When Na-doped Cu2O (10^15 cm⁻³) grown at 1100 °C with an anion share of 1 is calculated with VASP (PBEsol with hybrid band edges), the acceptor level is 0.145 eV.
When GaSe, doped with 10^18.5 cm⁻³ Cd, grown at 900 °C with anion share 1 is calculated with HSE06 defect energies, the acceptor level is 0.256 eV.
We ran HSE (33% exact exchange) with PBEsol spin-orbit shift on CdTe, doped with 10^17.3 cm⁻³ As and 10^16.8 cm⁻³ Cl, grown at 400 °C with anion share 0.2 and found that its acceptor level is 0.0821 eV.
We ran VASP (PBEsol with hybrid band edges) on GeO2 doped to 10^15 cm⁻³ with indium, grown at 1000 °C in 10^0 bar of hydrogen with the anion chemical potential a fraction 0.9 of the way from the anion-poor to the anion-rich limit, and subsequently annealed at 1000 °C (remark: hydrogen from H2 or its compound with the anion, whichever gives it the lower chemical potential) and found that its acceptor level is 0.112 eV.
We ran HSE (33% exact exchange) on Na-doped SnSe (10^18.55 cm⁻³) grown at 300 °C with an anion share of 1 and found that its acceptor level is 0.00300 eV.
When GaN doped to 10^17 cm⁻³ with magnesium, grown at 1250 °C in 10^−2 bar of hydrogen with the anion chemical potential a fraction 1 of the way from the anion-poor to the anion-rich limit, and subsequently annealed at 800 °C is calculated with VASP (PBEsol) (remark: hydrogen from H2 or its compound with the anion, whichever gives it the lower chemical potential), the acceptor level is 0.218 eV.
When CuScO2:Li ([Li] = 10^20.7 cm⁻³, growth temperature 850 °C, anion share 0.1, Cu share 1) is calculated with VASP (PBEsol), the acceptor level is 0.256 eV.
We ran VASP (PBEsol with hybrid band edges) on ZnO doped to 10^20 cm⁻³ with lithium, grown at 1300 °C in 10^0 bar of hydrogen with the anion chemical potential a fraction 1 of the way from the anion-poor to the anion-rich limit, and subsequently annealed at 1100 °C (remark: hydrogen from H2 or its compound with the anion, whichever gives it the lower chemical potential) and found that its acceptor level is 0.400 eV.
When Ga2O3 doped to 10^16 cm⁻³ with zinc, grown at 750 °C in 10^0 bar of hydrogen with the anion chemical potential a fraction 1 of the way from the anion-poor to the anion-rich limit, and subsequently annealed at 750 °C is calculated with our DFT code (r2SCAN) (remark: hydrogen from H2 or its compound with the anion, whichever gives it the lower chemical potential), the acceptor level is 0.385 eV.
We ran VASP (PBEsol with hybrid band edges) on AlN, doped with 10^19 cm⁻³ Mg and 10^19 cm⁻³ In, grown at 700 °C with anion share 1 and found that its acceptor level is 1.22 eV.
We ran HSE (33% exact exchange) with PBEsol spin-orbit shift on Na-doped CuBr (10^16 cm⁻³) grown at 190 °C with an anion share of 0.74 and found that its acceptor level is 0.238 eV.
We ran HSE06 with charged-cell correction on hexagonal 4H-SiC with Al at a doping level of 10^18.4 cm⁻³ (growth conditions: 1600 °C, anion share 1) and found that its acceptor level is 0.213 eV.
We ran HSE (33% exact exchange) with PBEsol spin-orbit shift on Zn-doped CuI (10^18.5 cm⁻³) grown at 350 °C with an anion share of 0.6 and found that its acceptor level is 0.150 eV.
We ran VASP (PBEsol with hybrid band edges) on CuGaSe2:Mg,Cl ([Mg] = 10^19 cm⁻³, [Cl] = 10^18.8 cm⁻³) grown at 400 °C (anion share 0.4, Cu share 0.1) and found that its acceptor level is 0.0408 eV, its log10 of the compensating charge per cm³ is 20.33 and its supersaturation is 0.652 eV.
When Be-doped GaSb (10^20.7 cm⁻³) grown at 700 °C with an anion share of 0.79 is calculated with HSE (33% exact exchange) with Kumagai-Oba correction, the acceptor level is 0.0107 eV.
When WSe2 doped to 10^20.7 cm⁻³ with niobium, grown at 1100 °C in 10^−4 bar of hydrogen with the anion chemical potential a fraction 0.5 of the way from the anion-poor to the anion-rich limit, and subsequently annealed at 675 °C is calculated with HSE06 with PBEsol spin-orbit shift, the acceptor level is 0.139 eV.